Sr4Cu2O4BrClI2 (Amm2) by r2SCAN meta-GGA => ρ 5.000 g/cm^3, ⟨dNN⟩ 2.504 Å, a 5.654 Å, length of lattice vector b 5.654 Å, unit-cell edge length c 18.92 Å, mean separation ⟨d⟩ between chlorine and its 5 closest neighbors 3.011 Å